First-principles data

When Ni5CoRh4(100) in C2/m (12.8 Å slab) is calculated with DFT-HSE06, the largest spin moment on one atom is 2.372 μB.
When TiMn2Se4 in P-1 is calculated with DFT-HSE06, the largest spin moment on one atom is 4.421 μB.